How well do first-principles methods describe CdI2-type CaI2?

Cohesive energy
- calculated, r2SCAN: 3.4 eV/atom
- expt.: 221.3 kcal/mol, or 3.199 eV per atom

Formation energy
- calculated, r2SCAN: -1.866 eV/atom
- expt.: -533.5 kJ/mol, or -1.843 eV/atom (formation enthalpy, single crystal, 298 K)

Band gap
- calculated, r2SCAN+rVV10: 4.08 eV
- calculated, r2SCAN-L: 3.92 eV
- calculated, r2SCAN: 4.15 eV
- calculated, MGGAC: 4.68 eV
- calculated, HSE06+D3: 4.74 eV
- calculated, LDA: 3.21 eV
- calculated, DD-RSH-CAM: 5.88 eV
- calculated, evGW0@r2SCAN: 6.52 eV
- calculated, HSE12: 5.08 eV
- calculated, LDA+SOC: 3.14 eV
- calculated, GW (G0W0 from PBEsol): 5.92 eV
- calculated, r2SCAN+D3(BJ): 3.97 eV
- calculated, rVV10: 3.23 eV
- calculated, r2SCAN+D3(BJ)-ATM: 3.99 eV
- expt.: 6.0 eV

Density
- calculated, HSE06+D3: 3.854 g/cm³
- calculated, r2SCAN: 3.81 g/cm³
- expt.: 3.96 g/cm³ (hexagonal)
- expt.: 3.956 g/cm³
- expt.: 4 g/cm³ (298 K)
- expt.: 3.95 g/cm³ (293 K)

Lattice constant c
- calculated, HSE06+D3: 7.162 Å
- expt.: 6.97 Å (CdI2 type (C6))
- expt.: 6.964 Å (hexagonal)

Lattice constant a
- calculated, HSE06+D3: 4.517 Å
- expt.: 4.48 Å (CdI2 type)
- expt.: 4.49 Å (CdI2 type (C6))
- expt.: 4.489 Å (hexagonal)